DFT results

conversion of surface-bound Al(CH3)3 and MoO2Cl2 into surface-bound Al(CH3)3Cl and MoO2Cl on Mo(111); r2SCAN+rVV10//rev-vdW-DF2 (remark: the same calculation in rev-vdW-DF2 missed its lab check; only an estimate, as no saddle converged); E_act vs. separately adsorbed reactants 2.18 eV
AlMe2Cl adsorbed on bare β-Ga2O3(010), undissociated, 0.73 molecules/nm²; RPA@PBEsol//r2SCAN+rVV10 (remark: not checked against measurements; counts from the monomer, though the vapour can be largely dimers; the surface is metastable, as it has a lower form; at best metastable, as a reacted form is lower in r2SCAN+rVV10); adsorption energy E_ads (negative = exothermic) -2.74 eV
slab model of the monoclinic Hf0.5Zr0.5O2 (100) surface (P21/c, free-standing, 6 cation layers), cations ordered in alternating Hf and Zr planes, 2 HCl per surface, in-plane cell area 27 Å²; HSE06 on r2SCAN+rVV10 geometries (remark: not checked against measurements; sensitive to the arrangement of H; the k-mesh can miss a band edge); electron affinity measured from the bulk EC to the mean of the two surface vacuum levels 4.04 eV
freestanding HfO2 membrane with (011) faces and 3 cation layers, derived from the centrosymmetric Pbcn polymorph, indices defined for lattice constants 4.9, 5.7, 5.2 Å, nothing adsorbed; r2SCAN+rVV10 (remark: not checked against measurements; the film left that phase as it relaxed, and what it became depends on the search); slab energy in excess of the bulk crystal divided by the total area of both surfaces 1.818 J/m^2; relative energy ΔE referenced to monoclinic P21/c bulk 1552.2 meV per cation; vacuum-level difference ΔE_vac between the two sides (absolute value) 0.00 eV
surface decomposition of CH3NHC* to CH2NHC* + H* on the Si termination of CoSi2(111); rev-vdW-DF2; C-H separation at the saddle point for the dissociating bond 1.53 Å; abs(ν_imag) at the TS, rigid slab 1284 cm⁻¹; net charge on the adsorbate at the saddle point (Bader partitioning) -0.97 e; change in forward activation energy on including zero-point energy -0.17 eV
SiH2/hydroxylated anatase TiO2(001), terminal OH density 4.7 nm⁻², undissociated, 0.78 molecules/nm²; r2SCAN+rVV10 (remark: the gap nearly closes, so it's sensitive to the cell and method; the real surface's reconstruction is left out; a bond of the surface opens); energy cost of deforming the surface to its adsorbed geometry 4.57 eV; ΔE_def of the adsorbate 0.26 eV; interaction energy of the strained adsorbate and surface in the distortion/interaction analysis -9.20 eV; nonlocal dispersion component of E_ads -0.17 eV; ΔZPE_ads 0.23 eV; highest harmonic wavenumber of the adsorbate 2209 cm⁻¹
gaseous C6H6O2P (SMILES O=[P](O)c1ccccc1); ωB97M-V//ωB97X-D3(BJ) (remark: not checked against measurements); EA_ad 2.17 eV
the reaction Rh(acac)(CO)2(g) + 3 O2(g) → Rh(s) + 3 CO2(g) + 4 CO(g) + 7/2 H2(g), acac: acetylacetonate; ωB97M(2) with measured sublimation enthalpies (remark: the same calculation in ωB97M-V missed its lab check); enthalpy change of the reaction at 298 K -9.66 eV
gas-phase dissociative ionization e⁻ + GeH3Ph → GeH3 + Ph⁺ + 2 e⁻; r2SCAN-D4//ωB97X-D3(BJ) (remark: not checked against measurements); 0 K thermochemical threshold energy 11.67 eV
beta-Si3N4, Sn interstitial migration, path: the lowest for long-range travel along one line, charge +2; DFT (PBEsol) (remark: not checked against measurements); E_mig 0.09 eV; volume of migration, defined as +∂Em/∂p 0.2 Å3; strain derivative of the migration barrier for biaxial strain in the (001) plane (tensile positive) -12 meV/%; slope of the hopping barrier versus tensile strain for uniaxial loading along [100] -3 meV/%
Ti_Si in δ-Ni2Si(100) (Ni termination, depth 3.5 Å), lattice parameters b < a < c; r2SCAN+rVV10 on rescaled rev-vdW-DF2 geometries (remark: the same calculation in rev-vdW-DF2 missed its lab check on pure metals; the clean slab may be magnetic); formation energy of substitutional Ti on the Si site (referenced to the elemental solids) 0.74 eV
amorphous SiO2 with 4.1 OH per nm², bis(cyclopentadienyl)dimethylhafnium adsorbed on a full inhibitor layer of butylphosphonic acid (bound by BuPO3H2 + OH* → PC4H10O3* + H2O; 3.4 per nm²), less one molecule per cell,, 1.45 nm² cell; r2SCAN+rVV10 (remark: one patch of a glass that a learned potential made; the slab has a lower form); closest approach of the molecule's H to any inhibitor O atom 2.43 Å; elevation of the precursor's Hf above the highest non-hydrogen atom of the undisturbed layer -0.3 Å; q_Bader of the adsorbed molecule 0.01 e
aluminum–hafnium neutral-atom pair in isolation, lowest state found, E(AB) − E(A) − E(B); scalar-relativistic CCSD(T) (remark: not checked against measurements); interaction energy at a separation of 0.25 Å 8874.8 eV; interaction energy at a separation of 0.3 Å 5618.4 eV; interaction energy at a separation of 0.35 Å 3735.7 eV; interaction energy at a separation of 0.4 Å 2591.8 eV; interaction energy at a separation of 0.45 Å 1851.2 eV; interaction energy at a separation of 0.6 Å 731.8 eV
HN(CH3)2/Ru(0001); r2SCAN+rVV10//rev-vdW-DF2 (remark: the same calculation in rev-vdW-DF2 missed its lab check); E_ads (negative if bound) -1.61 eV; E_form (ref. CH4(g), NH3(g), H2(g)) 0.51 eV
GaAs, As vacancy, total spin moment of 0 μB in the +1 charge state and 1 μB in the 0 charge state; HSE06 + one-dimensional multiphonon theory (remark: one charge is never the lowest (negative U); such values missed their lab check badly, and real capture can be far faster); electron-capture cross section of the +1 charge state at 300 K, direct multiphonon process 1.3e-14 cm²; electron-capture cross section of the +1 charge state at 150 K, direct multiphonon process 3.4e-14 cm²; electron-capture cross section of the +1 charge state at 450 K, direct multiphonon process 7.5e-15 cm²; electron trapping coefficient at 300 K via direct multiphonon emission, trap charge state +1 prior to capture 6.2e-07 cm³/s; thermal activation energy of σn near 300 K, electron capture at q = +1 -0.04 eV; direct multiphonon hole capture cross-section at 300 K, charge state 0 7.3e-21 cm²
F interstitial in amorphous In-Ga-Zn-O (In:Ga:Zn = 3:1:1), EF = E_CBM, μ = ½E(F2); hybrid DFT (HSE06) (remark: a learned potential made the glass; not checked against measurements); σ of the defect formation energy E^f over all sampled sites for q = -1 0.25 eV
surface decomposition of CH3C(CH)O* to CH3C(C)O* + H* on the Al termination of RuAl(100); r2SCAN+rVV10//rev-vdW-DF2 (remark: not checked against measurements); reaction energy E_rxn, non-interacting separate adsorbates 0.38 eV
Cu(111) (clean surface), O atom (bonded to H and C) of intact adsorbed CF3COOH, θ = 1.14 nm⁻²; PBEsol ΔSCF on r2SCAN+rVV10 geometries (remark: its lab check passed, but had no case like this); EB(O 1s) (EF = 0, calibrated to one experimental line) 533.56 eV
the reaction Al(C2H5)* + H* → Al* + C2H6* on Al-terminated Al3Ti(110); optB88-vdW//rev-vdW-DF2 (remark: the same calculation in rev-vdW-DF2 missed its lab check); E_act vs. separately adsorbed reactants 1.75 eV
amorphous indium gallium zinc oxide with an atomic ratio of In:Ga:Zn = 5:1:6, O atom (bonded to 2 In and 1 Ga at 1.83 to 2.19 Å), quenched structure 2, no defects; LAK on r2SCAN geometries (remark: such values missed their lab check; a learned potential made the glass); ¹⁷O QCC (C_Q) 4.32 MHz
gas-phase reaction AlMe2Cl(AsH3) → AlMe2Cl + AsH3; ωB97M(2)//PBE0-D3(BJ) (remark: this method missed its lab check); bond dissociation enthalpy (BDE) at 298 K 36.1 kJ/mol
the reaction Ti(CH3CH(CH2)CH3)CpCl2* + H* → TiCpCl2* + CH3CH(CH3)CH3* on Al-terminated γ-TiAl(110); harmonic transition-state theory on r2SCAN+rVV10//rev-vdW-DF2 (remark: the same calculation in rev-vdW-DF2 missed its lab check on barriers; the energy of spin polarization is rev-vdW-DF2's; the barrier may be far too high, as the path may not begin at the reactant's lowest pose; the slab's lower magnetic state isn't used); log10(k_rev/s⁻¹) at 300 °C, per site at unit coverages -7.9
gaseous HfF4(PMe3), name: tetrafluoro(trimethylphosphine)hafnium; r2SCAN-D4//ωB97X-D3(BJ) (remark: not checked against measurements; the ion is at best metastable); vertical detachment energy (VDE) of the anion 0.86 eV
the reaction SiCl2N(CH3)2* → SiClN(CH3)2* + Cl* on Si-terminated tetragonal MoSi2(112); optB88-vdW//rev-vdW-DF2 (remark: not checked against measurements); reaction energy E_rxn, non-interacting separate adsorbates -0.07 eV